Computed values

Task: estimate the DFT-PBE result for 6H-SiC in P63mc (-0.8% biaxial strain in the (0001) plane).
Answer: hole mass (harmonic mean over directions) 0.711 m_e, energy relative to the unstrained cell 2.892 meV/atom and mean in-plane stress, positive in tension -4.789 GPa
In the lab, SiC (6H, P63mc) shows a hole mass of 1 m_e (p-type, Hall measurements).

Task: estimate the DFT-PBE result for HoFeGa in Pnma.
Answer: energy of formation -0.32 eV per atom

Task: estimate the DFT-r2SCAN result for monazite-type CrPbO₄.
Answer: largest spin moment on one atom 0.000 μB

Task: estimate the DFT-PBE result for orthorhombic Cr₁₁VDy in Imm2.
Answer: energy of formation 0.18 eV per atom

Task: estimate the DFT-PBEsol result for monoclinic ZnCuMgO₃ in Cm (at 8 GPa).
Answer: largest spin moment on one atom 0.567 μB

Q: What does DFT-PBE give for cubic SnC₇ in P-43m (remark: without LO-TO splitting)?
A: The top optical phonon is 1149 cm⁻¹.

Q: What does DFT-PBEsol give for trigonal AlYScN₃ in P3m1?
A: The shear modulus (Hill average) is 122.8 GPa, the Young's modulus (Hill average) is 306.5 GPa, the elastic constant C11 is 372.0 GPa, the elastic constant C12 is 131.2 GPa and the elastic constant C13 is 97.90 GPa.

Q: What does PBE+D3(BJ) give for trigonal ReTi₂NbS₈ in P3m1 (in the NbW₂ReS₈ lattice)?
A: The density of states within about 0.4 eV of the Fermi level is 0.503 states/eV per atom and the spin polarisation near the Fermi level is 7.63 %.

Task: estimate the DFT-PBEsol result for trigonal AlGa₂P₂As in P3m1 (at 6 GPa).
Answer: lowest optical phonon at the zone centre (negative if imaginary) 58.74 cm⁻¹ and mean electronic relative permittivity 10.06

Q: What does PET-OMAD-S (machine-learned potential) give for rhombohedral Ru₁₁Mo in R32?
A: The energy of formation is -0.01 eV per atom.

Task: estimate the DFT-PBE result for CrMoN2 in P-3m1 (-1.5% biaxial strain in the (0001) plane) (remark: doubtful).
Answer: lattice constant a 2.753 Å, lattice constant c 5.441 Å, density 8.181 g/cm³, mean distance to the nearest neighbour 2.061 Å, shortest distance from N to its first shell of neighbours 2.028 Å and longest distance from N to its first shell of neighbours 2.159 Å

Q: What does SevenNet-l3i5 (machine-learned potential) give for rhombohedral ordered AlP₀.₅As₀.₅ in R3m ((0001) biaxial strain, ε = -2%)?
A: The volume is 21.4 Å³ per atom.

Task: estimate the DFT-PBE result for rhombohedral Zn₂Ca₂MgO₅ in R3m.
Answer: energy of formation -2.14 eV per atom

Task: estimate the DFT-PBEsol result for monoclinic ordered Sn₀.₂₅Si₀.₇₅O₂ in C2/m (-3% strain along [010], no Poisson relaxation).
Answer: uniaxial stress, positive in tension -20.46 GPa

Task: estimate the DFT (LDA) result for HfV2MoN4 in P2/m (-2.4% biaxial strain in the (001) plane).
Answer: density of states within about 0.2 eV of the Fermi level 0.336 states/eV per atom

Task: estimate the SevenNet-0 (machine-learned potential) result for tetragonal Nb₂TaHfN₄ in P4/mmm.
Answer: bulk modulus 269 GPa